Simulation summary

[r2SCAN+D3] Nb3SI7 (space group P3m1): calculated bandgap energy = 0.7 eV
[HSE06] Ag2CuAsS4 (space group Pmn21): calculated bandgap energy = 1.2 eV